DFT results

| Crystal | Space group | Functional | Result |
|---|---|---|---|
| antiperovskite Ca3BiN | Pm-3m | r2SCAN | N rms displacement ⟨u²⟩^(1/2) per Cartesian component at 0 K 5.9 pm; N rms displacement ⟨u²⟩^(1/2) per Cartesian component at 300 K 8.1 pm; Ca rms displacement ⟨u²⟩^(1/2) per Cartesian component at 0 K 5.2 pm; Ca rms displacement ⟨u²⟩^(1/2) per Cartesian component at 300 K 9.4 pm; Bi rms displacement ⟨u²⟩^(1/2) per Cartesian component at 0 K 3.4 pm; Bi rms displacement ⟨u²⟩^(1/2) per Cartesian component at 300 K 8.8 pm |
| orthorhombic Cd1 Se4 Zn3 | #38 | r2SCAN | Zn rms displacement ⟨u²⟩^(1/2) per Cartesian component at 0 K 4.9 pm; Zn rms displacement ⟨u²⟩^(1/2) per Cartesian component at 300 K 11.7 pm; Se rms displacement ⟨u²⟩^(1/2) per Cartesian component at 0 K 4.3 pm; Se rms displacement ⟨u²⟩^(1/2) per Cartesian component at 300 K 10.3 pm; Cd rms displacement ⟨u²⟩^(1/2) per Cartesian component at 0 K 4.6 pm; Cd rms displacement ⟨u²⟩^(1/2) per Cartesian component at 300 K 12.9 pm |